At the r2SCAN+rVV10//rev-vdW-DF2 level, the reaction Mo(CH3C(O)CHC(CH2)O)* → Mo* + CH3C(O)CHC(CH2)O* on Mo(321) (remark: this method puts whole depositions too far uphill) shows a reaction energy (each species adsorbed separately) of 0.07 eV.

According to RPBE//rev-vdW-DF2, the reaction CH3C(C)CHC(C)CH3* → CH3C(C)CH* + CH3CC* on Ru(0001) precovered with 2.0 CN per nm² (1.02 nm² cell) (remark: not checked against measurements) has a reaction energy (each species adsorbed separately) of 0.41 eV.

According to ωB97M-V//r2SCAN+rVV10, the reaction C4H12NOSi* + H* → C4H13NOSi at a full inhibitor layer of bis(dimethylamino)dimethylsilane (bound by SiMe2(NMe2)2 + H* → SiC4H12N* + C2H7N; 2.1 per nm²) on amorphous SiO2 with 4.1 OH per nm² (1.45 nm² cell) (remark: r2SCAN+rVV10 missed its lab check on layers' densities and losses; one patch of a glass that a learned potential made; the adsorbed product is no minimum; the slab has a lower form) has a reaction energy (to the adsorbed products) of 1.87 eV and a desorption energy of the gaseous product of 0.71 eV.